Simulation summary

A (041)-oriented surface of Li10Au3Zn4GaAl2As10 (space group C2, monoclinic) was studied in r²SCAN, where its surface formation energy equals 0.57 J/m².

Within r²SCAN, a (110)-oriented surface of Ta2WB2 (space group P4/mbm, tetragonal) is found to have a surface formation energy of 3.78 J/m².